According to r²SCAN with HSE06 band edges, the point defect v_Ba in orthorhombic BaTi4O9 (barium tetratitanate) (Pmmn, no. 59) (in the growth that favours it most) has a formation energy (charge +4, Fermi level at VBM) of -0.28 eV, a formation energy (charge +3, Fermi level at VBM) of -0.17 eV, a formation energy (charge +2, Fermi level at VBM) of 0.62 eV, a formation energy (charge +1, Fermi level at VBM) of 1.78 eV, a formation energy (charge -1, Fermi level at VBM) of 4.42 eV and a formation energy (charge -2, Fermi level at VBM) of 5.33 eV.